First-principles data

* InSn2Sb (I-42d), (110) surface, 9.3 Å film: LDA (remark: doubtful: the k-mesh, or the interpolation on it, may be too coarse) workfunction 4.34 eV
* TaNb2Si4Ge2 (#1): r2SCAN bulk elastic modulus 177 GPa
* SrNiSi2 (#160): r2SCAN average volume per atom 19.3 Å³ per atom
* SrNi2Sb2 (P4/nmm), (100) surface, 4.5 Å film: r2SCAN ⟨dNN⟩ 2.585 Å, z_max − z_min of the slab's atomic positions 2.773 Å, minimum distance between any two atoms 2.473 Å